Computed values

| crystal | space group | case | theory | remark | result |
|---|---|---|---|---|---|
| bond-breaking step that turns adsorbed AlHF2 into adsorbed AlF2 plus hydrogen adatom on Al/Co-terminated CoAl(110) | - | - | optB88-vdW//rev-vdW-DF2 | the same calculation in rev-vdW-DF2 missed its lab check | activation barrier from the adsorbed reactant 0.04 eV; energy of the transition state relative to the gas-phase reactant -2.56 eV |
| Al at the grain boundary of a Σ7 (321)[-111] symmetric tilt bicrystal of fcc Rh | - | substitutional at Rh site, 3.7 solute atoms/nm² | DFT (r2SCAN) | the solute changed the boundary's structure | shortest Al-Rh distance 2.38 Å; Bader charge of the Al solute 2.12 e; expansion normal to the boundary, relative to the clean one -0.03 Å |
| GaN(10-10), with one NH2 on each top Ga and one H on each top N | - | surface N atom (bonded to 2 H and Ga, and to Mo of the adsorbate; 0.2 Å above the adsorbate-free surface's top heavy atom) beside the adsorbed product of the step N-H* + MoO2Cl2 → N-MoO2Cl* + HCl, coverage 1.01 per nm² | r²SCAN on r²SCAN+rVV10 geometries | the product may have lower forms | Bader charge of N (ground state) -1.36 e; Bader charge of N (with the core hole, counting its charge) -1.29 e |
| N at the Σ13 (431)[-111] symmetric tilt grain boundary in bcc Mo | - | one solute atom per 1.01 nm² | DFT-PBEsol | only its sign in r2SCAN was checked against measurements | Rice-Wang change in the work of separation per solute atom (negative if embrittling) (solute at its most stable site on either fracture surface) -0.77 eV |
| 4-formula-unit SrTiO3 perovskite supercell with 3 Ba substituted for Sr | - | configuration: lowest-energy found, stress: none, space group: Pm, axes: pseudocubic (a ≤ b ≤ c) | DFT (LDA) | the same calculation in PBEsol on the r2SCAN+rVV10 structure missed its lab check; a lower form of the perovskite cell exists | optical permittivity along a 6.42; optical permittivity along b 6.29; optical permittivity along c 6.29 |
| bare Co(0001) slab | - | O atom (bonded to 3 Co of the surface; one of 3 alike) of reacted O3 (split into 3 × O (on Co)), θ = 1.19 nm⁻² | r²SCAN ΔSCF on r²SCAN+rVV10 geometries | other products may be lower | core-level O 1s binding energy (from the Fermi level, calibrated to one measured line) 529.22 eV |
| bare TiN(100) surface | - | reaction [C4H9S]* + WF6 → F* + [C4H9S]WF5 at a full inhibitor layer of butanethiol (bound by BuSH → C4H9S* + ½ H2; 5.6 per nm²), A = 1.78 nm², P = 10 Pa | transition-state theory on rev-vdW-DF2//r²SCAN+rVV10 | not checked against measurements; from a constrained structure, not a true saddle; in the adsorbed product the ligand only bridges to the surface; other bonds change too; the constraint may raise the top; the reference layer relaxed to a lower form; the top may be a constrained point on the way into the layer; with estimated vibrations | log10 of the reverse rate constant in s⁻¹ (400 °C) 8.6 |
| amorphous phase of Hf2Si2O5N2 | - | reaction Si-O + H2O → Si-OH + H-O of one molecule with one Si-O bond, at one representative 1.7 Å bond, attacked Si coordinated to 3 O and 1 N, leaving O coordinated to 2 Si and 1 Hf at 121° and 127° to that bond | rev-vdW-DF2 on r²SCAN+rVV10 geometries | barely checked against measurements; a learned potential made the glass; other bonds change too; probably about 0.2 eV too low, to judge by coupled cluster on molecules; the search is unsure in glasses with a metal | transition-state energy (relative to the free gas and the empty glass) 2.08 eV |
| the reaction CH3CNCH3* → CH3CNCH2* + H* on Ni/Si-terminated NiSi(111) | - | - | RPBE//rev-vdW-DF2 | the surface itself rearranges | activation barrier from the adsorbed reactant 1.50 eV |
| Nb | Im-3m | Ta on Nb's site at the 1/2⟨111⟩ screw dislocation, Burgers vector 1/2⟨111⟩, line along ⟨111⟩, one defect per 8.5 Å of line | DFT-PBEsol | - | distance from Ta to its nearest atom (in the bulk) 2.84 Å; Löwdin charge of Ta (in the bulk) 0.08 e |
| O-site Cl dopant in amorphous InGaZnO (In/Ga/Zn = 2/1/1) | - | O site with Ga, Zn and In neighbors at 1.84, 1.86 and 2.14 Å in the pristine host, Fermi level at the CBM, relative to ½Cl2 and ½O2 | DD-PBE0 | a learned potential made the glass; not checked against measurements; one site in one model | formation energy (charge -1) 2.24 eV |
| Al-doped m-HfO2 (P21/c), 12.5 cat% Al, with 3.12% compensating O vacancies | - | on a (111) polar-phase template at -2% epitaxial strain, in its own energetically favored orientation, one Hf28Al4O62 quasirandom configuration | r²SCAN+rVV10 | - | mean Bader charge of Al 2.59 e; mean Bader charge of Hf 2.72 e; mean Bader charge of O -1.39 e |
| gas-phase reaction MoH2Cp2 + HOSiH2OSiH2OH → MoH(OSiH2OSiH2OH)Cp2 + H2 | - | path: proton relay through the neighboring OH; second reactant: a molecular model of a pair of neighbouring silanols; surface modeled: silica | transition-state theory with Eckart tunneling on ωB97M-V//ωB97X-D3(BJ) | not checked against measurements; the direct proton transfer may be lower | log10 of the reaction probability per collision (100 °C, high-pressure limit) -28.7; log10 of the reaction probability per collision (200 °C, high-pressure limit) -24.1; log10 of the reaction probability per collision (300 °C, high-pressure limit) -21.1; log10 of the reaction probability per collision (400 °C, high-pressure limit) -19.0 |
| AlN(0001) with 75% NH2 and 25% NH3 on the top-layer Al sites | - | surface N atom (bonded to 2 H and Al, and to B of the adsorbate; donating 2 H bonds to N; 0.1 Å above the adsorbate-free surface's top heavy atom) beside intact adsorbed BF3, θ = 1.00 nm⁻² | r²SCAN+rVV10 | the slab has an unscreened polarization field | shortest bond length N-H 1.02 Å; longest bond length N-H 1.06 Å; bond length N-Al 1.95 Å; bond length N-B (to the adsorbate) 1.61 Å; shortest hydrogen-bond length from H to its acceptor (donated to N) 1.80 Å |
| amorphous ternary oxide containing indium and zinc in a mole ratio of 1 to 5 | - | O atom (bonded to 1 In and 3 Zn at 1.96 to 2.24 Å), non-defective cell, melt-quench realization 1 | HSE06 on r²SCAN geometries | such values missed their lab check; a learned potential made the glass | quadrupole coupling C_Q of ¹⁷O -1.87 MHz |
| cubic RhSi | P213, no. 198 | Si_i defect | RPBE + dilute-defect thermodynamics | not checked against measurements; a host atom left its site as it relaxed; may not be converged with the cell's size | effective formation energy at low temperature (stoichiometric crystal) 4.53 eV |
| free-standing 2H-MoTe2 monolayer with an O interstitial inside the layer | - | - | hybrid DFT (HSE06) | such values missed their lab check | transition level above valence band (+1/0) -0.06 eV; transition level below conduction band (+1/0) 1.63 eV; transition level relative to the vacuum level (+1/0) -5.27 eV |
| Cu | Fm-3m | Al-N pair (Al on Cu's site and interstitial N), 108-site supercell | PBEsol on rescaled r²SCAN geometries | not checked against measurements; only an order of magnitude, with no vibrational entropy | log10 of the equilibrium pairing constant (the pairs' concentration over the product of the lone atoms', all per host atom, in dilute solution at 100 °C) 5.5; log10 of the equilibrium pairing constant (the pairs' concentration over the product of the lone atoms', all per host atom, in dilute solution at 400 °C) 3.4 |
| NH2⁺ + InF + 2e⁻ fragmentation channel of gas-phase InF(NH2) under electron impact | - | - | PBE0-D3(BJ)//ωB97X-D3(BJ) | not checked against measurements | thermochemical threshold energy at 0 K 11.93 eV |
| bare Ir(111) slab | - | C atom (bonded to 2 H and 2 C) of intact adsorbed CpH, θ = 0.98 nm⁻² | r²SCAN ΔSCF on r²SCAN+rVV10 geometries | not checked against measurements | core-level C 1s binding-energy shift (relative to C bonded to 2 H and 2 C in gaseous CpH, after adding the adsorbate-free surface's work function) -1.39 eV; initial-state part of the C 1s shift (relative to C bonded to 2 H and 2 C in gaseous CpH, after adding the adsorbate-free surface's work function) 1.25 eV; final-state (screening) part of the C 1s shift (relative to C bonded to 2 H and 2 C in gaseous CpH, after adding the adsorbate-free surface's work function) -2.64 eV |
| amorphous SiO2 with 4.1 OH per 100 Å² of surface | - | reaction [C2H3O2]* + Mo(NtBu)2(NMe2)2 → NMe2* + [C2H3O2]Mo(NtBu)2(NMe2) (Mo(NtBu)2(NMe2)2 = bis(tert-butylimido)bis(dimethylamido)molybdenum) at a full inhibitor layer of acetic acid (bound by AcOH + OH* → C2H3O2* + H2O; 3.4 per nm²), A = 1.45 nm², P = 10 Pa | transition-state theory on HSE06-D3(BJ)//r²SCAN+rVV10 | not checked against measurements; from a constrained structure, not a true saddle; one patch of a glass that a learned potential made; the slab has a lower form; with estimated vibrations | log10 of the net rate per site in s⁻¹, ignoring competing reactions (150 °C) -11.5; log10 of the net rate per site in s⁻¹, ignoring competing reactions (250 °C) -10.1; log10 of the net rate per site in s⁻¹, ignoring competing reactions (350 °C) -9.2 |
| a shorted capacitor of wurtzite Al0.67Sc0.33N (0001) on Ti-ended TiN(111) and under Ru(0001) | - | 8 cation planes thick, ordered alloy with zigzag chains of the rarer cation, rock-salt TiN and hcp Ru strained to fit the film, abrupt single-domain model, polarized away from the top interface | LDA on r²SCAN+rVV10 geometries | not checked against measurements; the bottom electrode is strained by up to 5.6% | out-of-plane electric field in the film (negative if it opposes the polarization) 0.5 MV/cm |
| the reaction CH2N* → CH2* + N* on Hf/N-terminated HfN(100) | - | - | optB88-vdW//rev-vdW-DF2 | not checked against measurements; the program warned about an electronic state | reaction energy (each species adsorbed separately) 0.97 eV |
| Si–O bond cleavage in Si(OH)3-OSiH3 (SiO2 cluster model) by acetic acid in aqueous solution | - | 3 added explicit waters, c(etchant) = 1 mol/L, associative path instead of the lowest path located | ωB97M-V/SMD//B3LYP-D4 | this method missed its lab check | Gibbs energy barrier at 25 °C (largest rise from the reactants or any minimum reached first) 79.4 kJ/mol |